Calculated properties

At the r²SCAN+rVV10 level, the band of the symmetric Mo-Cl stretch of Cl bonded to Mo (one mode per cell) at the reacting site before the step O-MoCl4* + BEt3 → O-MoEtCl3* + BEt2Cl (earlier: MoCl5 binds at O-H and loses Cl as HCl) on OH-terminated α-cristobalite SiO₂(101) with 4.9 single Si-OH groups per nm² (1.6 nm² cell) (remark: not checked against measurements; less sure, as it couples to atoms that were held) shows an infrared intensity (per cell, field normal to the surface) of 19 km/mol.